Within HSE06-D3(BJ) on r²SCAN+rVV10 geometries, one H atom on a free-standing trigonal prismatic (1H) WS2 monolayer with one top-plane S atom removed (remark: barely checked against measurements) is found to have an energy relative to an adatom on the pristine sheet (at its deepest site) of -2.16 eV.
the encounter complex of InF3 and SiF2 preceding the gas-phase insertion that yields In(SiF3)F2 (S = 0) was studied in ωB97X-D3(BJ), where its entropy at 298 K and 1 bar relative to the separated reactants equals -158.4 J/(mol K), its In-F distance (additional bond between the two reactants) equals 2.11 Å, its In-F Mayer bond order (additional bond between the two reactants) equals 0.37 and its total Hirshfeld charge on the first reactant's atoms equals 0.08 e.
Within r²SCAN with a full core hole, an O atom (neighbours Zn at 1.96 Å (which has 4 O), Zn at 1.98 Å (4 O), Zn at 2.01 Å (4 O), In at 2.20 Å (6 O); 2.57 Å from the defect) at an O vacancy (charge 0; the missing O was bonded to 1 Ga and 3 Zn; nearest metals Ga at 1.4 Å, Zn at 1.7 Å, Zn at 2.0 Å, Zn at 2.2 Å and In at 2.9 Å) in amorphous In-Ga-Zn-O (In:Ga:Zn = 1:1:2) (remark: such values missed their lab check; a learned potential made the glass) is found to have a shift of the onset of the O K-edge absorption (relative to the same atom without the defect) of -0.04 eV and a shift of the centroid of the O K-edge absorption (relative to the same atom without the defect) of 0.05 eV.
The etch step (*Si)3CH + HF(g) + HF(g) → (*Si)3CF + HF(g) + H2(g) (HF replacing H, with a second HF as the proton's relay) on 4H-SiC(000-1) slab whose top-layer C atoms are each capped with a single H (0.98 nm² supercell) was studied in RPBE//r²SCAN+rVV10 (remark: not checked against measurements; on the hexagonally stacked one of this polytype's two terraces), where its co-adsorption energy of both molecules before reaction (negative if bound) equals -0.11 eV and its reaction energy (from the separated reactants to the separated products) equals 1.44 eV.
gaseous Mo(CO)3(NH3) (name: amminetricarbonylmolybdenum) was studied in binary-encounter-Bethe (BEB) theory on G0W0 levels//ωB97X-D3(BJ) (remark: not checked against measurements), where its electron-impact ionization rate coefficient (Maxwellian electrons, kT = 2 eV) equals 1.6e-15 m³/s, its electron-impact ionization rate coefficient (Maxwellian electrons, kT = 3 eV) equals 8.1e-15 m³/s, its electron-impact ionization rate coefficient (Maxwellian electrons, kT = 5 eV) equals 3.7e-14 m³/s and its electron-impact ionization rate coefficient (Maxwellian electrons, kT = 10 eV) equals 1.5e-13 m³/s.
oxygen interstitial close to the amorphous HfO2/amorphous Al2O3 interface (charge-dependent bonding (+2: 3 Hf + 1 O, -2: 4 Hf), 5.8 Å within a-HfO2 from interface 1) was studied in r²SCAN (remark: one site in one model; a metastable level in HSE06; the glass itself may hold the carrier; includes a wider rearrangement of the stack; the defect moves or rebonds away from this site; not converged with the cell's size; its depth differs with its charge; the same calculation in HSE06 missed its lab check), where its transition level above valence band of amorphous HfO2 (0/-1) equals 0.66 eV and its transition level above valence band of amorphous HfO2 (-1/-2) equals 0.31 eV.
The reaction Si-H + H2 → Si-H + H2 of one molecule with one Si-H bond in hydrogenated silicon-rich silicon nitride (SRN, a-SiN:H, H atomic fraction 13%) represented by Si52N56H16 (search over bonds of this kind, lowest result) was studied in PBE0-D3(BJ) on r²SCAN+rVV10 geometries (remark: barely checked against measurements; the glass is a bond-switching model; probably about 0.2 eV too low, to judge by coupled cluster on molecules), where its transition-state energy (relative to the free gas and the empty glass) equals 1.77 eV.
An ordered monolayer of the sulfonic acid C8H18O3S (R-SO3H → RSO3* + ½ H2, R = octyl) on adsorbate-free TiN(100) (areal density 3.2 nm⁻², 2-molecule supercell) was studied in r²SCAN+rVV10 on rev-vdW-DF2 geometries (remark: this kind of calculation missed its lab check; such changes were mostly too negative), where its change in work function on coating equals 0.56 eV.
Within r²SCAN + one-dimensional multiphonon theory with HSE06 coupling, Zr substituting for Y (Zr_Y) in cubic yttrium oxide (on Y bonded to 6 O at 2.28 Å on average, magnetization 1 μB per cell at charge 0 and 0 μB per cell at charge -1, not the lowest-energy form at charge -1) (remark: such values missed their lab check badly, and real capture can be far faster) is found to have a direct multiphonon capture cross-section at 300 K (electron capture at charge 0) of 8.9e-18 cm².
Cl randomly substituted for Ni in nickel monoaluminide (Pm-3m) (12% of Ni sites, equivalent to 6.1 per 100 total lattice sites) was studied in PBEsol (remark: many defects may have changed form on relaxing), where its density of states at the Fermi level equals 0.34 states/(eV atom).
Within HSE06 on r²SCAN geometries, a Ga atom (bonded to 5 O; 3.05 Å from the defect) at interstitial H (charge -1; as a hydroxyl; nearest metals Ga at 2.4 Å, Ga at 2.6 Å, Ga at 2.8 Å, Ga at 2.9 Å and Ga at 3.1 Å) in a-Ga-Zn-O (cation ratio Ga:Zn = 2:1) (remark: such values missed their lab check; a learned potential made the glass; metals trap two of the electrons) is found to have a quadrupole coupling C_Q of ⁷¹Ga of 18.9 MHz.
WS2, 6 layers, stacked AbA BcB AbA CaC AbA BcB (sites labeled bottom to top, uppercase for anions and lowercase for cations) was studied in r²SCAN+rVV10, where its spacing between the facing atomic planes of layers 1 and 2 (from the bottom) equals 3.133 Å, its spacing between the facing atomic planes of layers 2 and 3 (from the bottom) equals 3.121 Å, its spacing between the facing atomic planes of layers 3 and 4 (from the bottom) equals 3.120 Å, its spacing between the facing atomic planes of layers 4 and 5 (from the bottom) equals 3.120 Å and its spacing between the facing atomic planes of layers 5 and 6 (from the bottom) equals 3.131 Å.
An O atom (bonded to 2 In, 1 Ga and 1 Zn at 1.96 to 2.23 Å) in amorphous In-Ga-Zn oxide (In:Ga:Zn = 1:4:1) (defect-free, quenched sample 8) was studied in HSE06 on r²SCAN geometries (remark: such values missed their lab check; a learned potential made the glass), where its quadrupole coupling C_Q of ¹⁷O equals 2.24 MHz.
An O atom (of a hydroxyl; neighbours Ga at 1.86 Å (which has 4 O), Zn at 2.02 Å (4 O); H at 0.986 Å; 0.99 Å from the defect) at interstitial H (charge +1; as a hydroxyl; nearest metals Ga at 2.3 Å, Ga at 2.3 Å, Zn at 2.4 Å, Ga at 2.7 Å and Zn at 3.0 Å) in a-Ga-Zn-O (cation ratio Ga:Zn = 1:1) was studied in r²SCAN with half a core hole (remark: such values missed their lab check; a learned potential made the glass; includes a lasting rearrangement of the glass), where its shift of the onset of the O K-edge absorption (relative to the same atom without the defect) equals 1.37 eV and its shift of the centroid of the O K-edge absorption (relative to the same atom without the defect) equals 1.19 eV.
Within TASK on r²SCAN+rVV10 geometries, a shorted FeCAP made of (001)-oriented Pca21 ZrO2 and W(110) electrodes (8 cation planes thick, bcc W strained to fit the film, abrupt single-domain model, polarization counted from cubic fluorite, with 1/2 F added for each outermost cation at its top interface, polarized away from the top interface) (remark: not checked against measurements) is found to have an out-of-plane electric field in the film (negative if it opposes the polarization) of 3.7 MV/cm.
Within r²SCAN on HSE06 geometries, a defect pair of Mg substituting for Al and Y substituting for Al (Mg_Al–Y_Al) in corundum (alumina) (charge 0, spin 1/2, about C1 symmetry, nucleus: Al with 6 O at 1.85 to 1.96 Å, 1.96 Å from the atom with the most spin) (remark: the isotropic part lacks core polarization) is found to have an isotropic ²⁷Al hyperfine coupling a of -12.1 MHz and an axial ²⁷Al hyperfine coupling b (A∥ = a + 2b) of 1.62 MHz.